First-principles data

With GGA-PBE, we obtain for a Si substitutional on Ga (site 3 of 3) in ordered Ga$_{1.5}$Al$_{0.5}$O$_{3}$ [Cm, no. 8] (1/9 substitution) (remark: doubtful: it includes the strain energy of another functional's geometry) a substitution energy E$_{sub}$ of -0.57 eV.
With MACE-MPA-0+D3(BJ) (machine-learned potential), we obtain for a P substitutional on O in montroydite (mercury oxide) (1/16 substitution) a substitution energy E$_{sub}$ of 1.91 eV.
With GGA-PBE, we obtain for Sb substituting for S in Ag4SSe [Amm2] (1 in 4) a substitution energy E$_{sub}$ of 1.05 eV.
Calculations on an I substitutional on S in SnTaS$_{2}$ [P6$_{3}$/mmc, no. 194] (1/16 substitution) with SevenNet-l3i5 (machine-learned potential) yield a substitution energy E$_{sub}$ of 1.66 eV.
With LDA, we obtain for a Sb substitutional on Sn in GeSiCSn [P3m1, no. 156] (1/9 substitution) (remark: doubtful: it includes the strain energy of another functional's geometry) a substitution energy E$_{sub}$ of 1.46 eV.
Calculations on As substituting for Se in rock-salt SrSe [Fm-3m] (1 in 16) with PET-OMat-S+D3(BJ) (machine-learned potential) yield a substitution energy E$_{sub}$ of 2.69 eV.
With PET-OMat-S+D3(BJ) (machine-learned potential), we obtain for Ga substituting for Zn (site 1 of 3) in Mg3Zn3S5Se [P3m1] (1 in 12) a substitution energy E$_{sub}$ of 0.86 eV.
Calculations on a Bi substitutional on Si (site 5 of 5) in Si$_{5}$C$_{3}$Ge$_{2}$ [Cm, no. 8] (1/15 substitution) with LDA (remark: doubtful: it includes the strain energy of another functional's geometry) yield a substitution energy E$_{sub}$ of 2.18 eV.